Calculated properties

| Formula | Space group | Case | Method | Result |
|---|---|---|---|---|
| V3WCN2 | Imm2 | - | PET-OMAD-S (machine-learned potential) | cell volume per atom 9.8 Å^3/atom |
| dimorphite (As4S3) | - | at 0.5 GPa | r2SCAN+D3(BJ) | computed VBM–CBM gap 2.06 eV |